Computed values

[DFT-PBEsol] (Ba, Ta)-codoped t-HfO2 (P42/nmc) with dopants on 6.25% and 12.5% of cation sites, respectively, stress-free, one quasi-random Hf26Ta4Ba2O64 cell (remark: not checked against measurements; the tetragonal cell is distorted, and is tetragonal only on average): average high-frequency dielectric constant ε_∞ = 5.23
[r2SCAN+rVV10] amorphous SiO2 slab bearing 4.1 OH per square nanometer of surface, band of the twist of CH2 bonded to two C (mixed with the rock of CH3 bonded to C; bend of CH bonded to two C and Ru; one mode per cell) at the reacting site before the step O-H* + O-Ru(EtCp)* → (O)2Ru* + EtCpH (earlier: Ru(EtCp)(dmpd) binds at O-H and loses dmpd as Hdmpd; dmpd = 2,4-dimethylpentadienyl), 1.5 nm² cell (remark: not checked against measurements; one small patch, and a learned potential made the glass): absolute IR intensity A per cell (E-field perpendicular to the surface) = 0.1 km/mol
[TASK] interstitial-type H defect near the boundary of non-crystalline Al2O3 on non-crystalline Si3N4, 1.1 Å into the amorphous Si3N4 from interface 2, bonded to 1 O at charge +1, bonded to 1 Al + 1 Si at charge -1 (remark: one site in one model; shallow levels aren't counted; its depth differs with its charge): equilibrium charge state for E_F = E_VBM of a-Si3N4 = 1 e, equilibrium charge state at E_F = E_C in a-Si3N4 = -1 e
[transition-state theory on r2SCAN+rVV10] glassy Ta3N5, one He atom (remark: not checked against measurements; a learned potential made the glass; uncertain by an order of magnitude or more; a real film may be far more permeable): median log10 gas permeability over 5 cells (mol·m⁻¹·s⁻¹·Pa⁻¹, dilute limit, 25 °C) = -44.4, median log10 gas permeability over 5 cells (mol·m⁻¹·s⁻¹·Pa⁻¹, dilute limit, 200 °C) = -33.0, median log10 gas permeability over 5 cells (mol·m⁻¹·s⁻¹·Pa⁻¹, dilute limit, 400 °C) = -27.3
[rev-vdW-DF2] Ir(cyclo[CH2CHCHCHCHCH]) adsorbed on Ir(100): shortest Ir-Ir bond length at the adsorbate/surface interface = 2.60 Å, longest iridium-carbon bond length in the adsorbate = 2.26 Å, longest C-C bond length in the adsorbate = 1.51 Å
[r2SCAN+rVV10] glassy GeSe2, one Xe atom, at one cell's bottleneck, centred 2.23 Å from the nearest atom of the undisturbed glass, closest contact Xe to Se 3.33 Å, at the transition state (remark: a learned potential made the glass; what the saddle joins is unconfirmed; counted from a lower form of the glass; the top is approximate, as no saddle converged): highest harmonic frequency of the guest (host atoms fixed) = 100 1/cm, guest harm. vib. freq. (2nd highest, glass fixed) = 60 1/cm
[DFT (r2SCAN)] amorphous GaZnO_x (Ga/Zn = 1/1), O atom (of a hydroxyl; neighbours Ga at 1.89 Å (which has 4 O), Ga at 1.92 Å (4 O); H at 0.982 Å; 0.98 Å from the defect) at interstitial H (charge +1; as a hydroxyl; nearest metals Ga at 2.4 Å, Ga at 2.5 Å, Ga at 2.6 Å, Zn at 2.9 Å and Zn at 3.1 Å) (remark: not checked against measurements; a learned potential made the glass; includes a lasting rearrangement of the glass; without the cell's charged background, about 0.2 eV higher per unit of positive charge; with the core hole its sign may differ): initial-state oxygen 1s core-electron binding energy minus its mean value in the film without defects = 1.12 eV, initial-state ΔBE(O 1s) vs. the same atom without the defect = 0.62 eV
[LC-ωPBE-D3(BJ)/SMD//B3LYP-D4] H2O2 + In(OH)2(NHInCl2(H2O))(H2O) = InCl2(OOH)(H2O) + In(OH)2(NH2)(H2O) (aqueous, left to right), undissociated molecules at 1 mol/L in pure water, no explicit solvent (remark: checked against only a few measurements): ΔG at 25 °C = 23.5 kJ mol⁻¹
[DD-PBE0 on HSE06 geometries] m-hafnium dioxide, defect pair of a tantalum substitutional on hafnium and an indium substitutional on hafnium (Ta_Hf–In_Hf), charge -1, spin 1/2, about C1 symmetry, nucleus: Hf with 7 O at 2.04 to 2.24 Å, 3.41 Å from the atom with the most spin: atomic spin population (Voronoi partitioning) = 0.009 electrons
[r2SCAN+rVV10] glassy Al2O3, one triplet O2 molecule, at one cell's bottleneck, centred 1.63 Å from the nearest atom of the undisturbed glass, closest contact O to Al 2.02 Å, at the transition state (remark: a learned potential made the glass; bonds of the glass change; the search can miss sites where the gas takes an electron or reacts; for the intact gas, which may also react with the glass; what the saddle joins is unconfirmed; the gas is partly an ion, which semilocal DFT favours; some of the gas's spin passes to the glass; the barrier is only a lower bound for its path; a lower path may be missing; the top is approximate, as no saddle converged): total Bader charge of the molecule = -0.57 e, spin population on the molecule normalised to that of the free molecule = 0.74, molecular bond length d = 1.268 Å, largest shift in position of a host atom = 0.82 Å, strain energy of the glass network = 2.37 eV
[HSE06 on r2SCAN geometries] amorphous InGaZnO_x (In/Ga/Zn molar ratio 2/1/1), Ga atom (bonded to 4 O; 2.52 Å from the defect) at an O vacancy holding one H (charge -1; as H on metal; the missing O was bonded to 3 In and 1 Zn; nearest metals In at 1.8 Å, In at 2.1 Å, Zn at 2.2 Å, In at 2.3 Å and Ga at 3.2 Å) (remark: such values missed their lab check; a learned potential made the glass; it may ionize in a larger cell; metals trap two of the electrons, and in HSE06 such forms are almost never as stable as charge +1): nuclear quadrupole coupling constant C_Q of ⁷¹Ga = 17.3 MHz
[DFT (r2SCAN)] additional strontium atom in the amorphous AlN matrix, charge +2, mean over cells' lowest sites (remark: a learned potential made the glass): Bader charge of Sr = 1.49 e, total spin moment of the cell = 0.0 μ_B
[DLPNO-CCSD(T)/CBS//B3LYP-D4 plus ωB97M-V/SMD solvation] aqueous cleavage of the Si-Si bond of Si(NH2)3-SiH3 (a cluster model of silicon-rich nitride) by water, 3 further explicit waters, in pure water, associative path (remark: this method missed its lab check): effective activation Gibbs energy at 25 °C (maximum rise above the lowest preceding minimum, reactants included) = 81.9 kJ mol⁻¹, log10 of the Eyring rate constant per bond (s⁻¹) in pure water at 25 °C = -1.6
[G₀W₀@r2SCAN + r2SCAN+rVV10 relaxation energies] wurtzite cadmium(II) selenide, platinum interstitial defect (Pt_i) (remark: a lower state may be missing; spin-orbit coupling matters here, and is left out; less sure for a partly filled d or f shell; a charge may not be stable; not converged with the cell's size; not checked against measurements): trap level E_t − E_v (2+/1+) = 0.46 eV
[DD-PBE0 on r2SCAN geometries] additional cobalt atom in the amorphous La2O3 matrix, charge 0, mean over cells' lowest sites (remark: not checked against measurements; a learned potential made the glass; charge or spin leaves the guest in some cells; the glass settled further in some cells; this method may prefer other sites): solution energy relative to a free cobalt atom = -2.42 eV
[DFT (r2SCAN)] P substituting for Si at the (101) twin boundary in C54 TiSi2, 2.49 solute atoms per nm², with a the shortest axis and c the longest (remark: the solute's site lies off the boundary plane): closest P-Ti approach = 2.52 Å, closest P-Si approach = 2.53 Å, net atomic charge of the P solute from Bader analysis = -1.21 e, extra boundary-normal displacement of the grains compared with the clean boundary (positive = expansion) = 0.01 Å
[HSE06 ΔSCF on r2SCAN geometries] amorphous InGaZnO_x (In/Ga/Zn molar ratio 1/2/1), O atom (of a hydroxyl; neighbours Ga at 1.84 Å (which has 4 O), In at 2.11 Å (6 O); H at 1.002 Å; 1.0 Å from the defect) at an O vacancy holding two H (charge +2; as one H on metal and a hydroxyl; the missing O was bonded to 1 In, 1 Ga and 1 Zn; nearest metals Zn at 1.9 Å, Ga at 2.1 Å, In at 2.9 Å, Ga at 3.3 Å and Ga at 3.3 Å) (remark: a learned potential made the glass; without the cell's charged background, about 0.2 eV higher per unit of positive charge): ΔBE(O 1s) relative to the O mean in the defect-free film = 1.40 eV
[r2SCAN+rVV10] single Na adatom on clean TiN(100) (remark: this method missed its lab check on barriers; the program warned about an electronic state): ΔE_hop, easy direction = 0.134 eV
[DFT (r2SCAN)] rock-salt Al0.75Sc0.25N co-doped with 8.33 at.% Mg and 8.33 at.% Hf (cation basis), stress-free, one quasi-random Al28Sc12Hf4Mg4N48 cell (remark: the same calculation in r2SCAN+rVV10 missed its lab check): energy referenced to the wurtzite polymorph = 96.3 meV per formula unit
[DD-PBE0 on HSE06 geometries] cubic indium sesquioxide, iridium substitutional on indium (Ir_In), charge +2, spin 1, on the In site with 6 O at a mean 2.18 Å, about Ci symmetry, nucleus: In with 6 O at 2.10 to 2.41 Å, 3.39 Å from the atom with the most spin, mean of 2 alike: NQCC of ¹¹⁵In = 226 MHz, atomic spin population (Voronoi partitioning) = 0.010 electrons
[r2SCAN+rVV10] amorphous InGaZnO4 slab bearing 6.9 OH per square nanometer of surface, band of the O-H stretch of OH bonded to Ga and Mo (one mode per cell) at the reacting site before the step O-MoO2Cl* + H2O → O-MoO2(OH)* + HCl (earlier: MoO2Cl2 binds at O-H and loses Cl as HCl), 1.2 nm² cell (remark: such values missed their lab check in r2SCAN+rVV10; one small patch, and a learned potential made the glass): harm. freq. = 3806 1/cm, anharmonic wavenumber ν̃_anh (Morse approximation) = 3620 1/cm, ν̃_harm with H replaced by ²H = 2771 1/cm
[DFT (r2SCAN)] amorphous InGaO_x (In/Ga = 2/1), O atom (bonded to 4 In; 3.20 Å from the defect) at interstitial H (charge +1; as a hydroxyl; nearest metals Ga at 2.6 Å, In at 2.7 Å, In at 2.8 Å, In at 2.8 Å and Ga at 3.1 Å) (remark: such values missed their lab check; a learned potential made the glass; the sign means little, as η is near 1): C_Q (e²qQ/h) of ¹⁷O = 2.45 MHz, EFG asymmetry parameter η = 0.94
[HSE06 on r2SCAN geometries] amorphous InGaZnO_x (In/Ga/Zn molar ratio 2/3/1), O atom (of a hydroxyl; neighbours Zn at 1.94 Å (which has 5 O), In at 2.05 Å (6 O), In at 2.52 Å (6 O); H at 1.004 Å; 1.0 Å from the defect) at interstitial H (charge -1; as a hydroxyl; nearest metals Ga at 2.3 Å, Zn at 2.5 Å, In at 2.6 Å, Ga at 3.1 Å and In at 3.1 Å) (remark: such values missed their lab check; a learned potential made the glass; metals trap two of the electrons, and in HSE06 such forms are almost never as stable as charge +1; includes a lasting rearrangement of the glass; the sign means little, as η is near 1): C_Q (e²qQ/h) of ¹⁷O = -4.92 MHz, EFG asymmetry parameter η = 0.93
[HISS] interstitial H in amorphous In-W-Zn-O with an In:W:Zn atomic ratio of 3:1:2, 155-atom sample no. 5, Fermi level at the conduction band minimum, against ½H2 (remark: a learned potential made the glass; not checked against measurements): formation energy at the most stable site in charge state +1 = -0.29 eV, defect formation energy at the lowest-energy site (q = -1, only the hydride counted for q = -1) = -0.48 eV